DFT results

Compound	Symmetry	Case	observed	Theory	Remark	Electrical resistivity at 300 K [μΩ-cm]
beta-LiAl	Fd-3m, #227	-2% [110] uniaxial strain	unstrained LiAl (NaTl type, Fd-3m): resistivity = 10 μΩ cm (approximate value)	PBEsol	doubtful: the k-mesh, or the interpolation on it, may be too coarse	32.2
α-Zr	-	-1.2% [11-20] uniaxial strain	unstrained Zr (α, P63/mmc): resistivity = 41 μΩ cm (293 K)	PBEsol	-	51.9
L11 PtCu	-	at 15 GPa	-	PBEsol	-	2.6
HfMoSi4	P4/mmm	-	-	PBEsol	-	20.3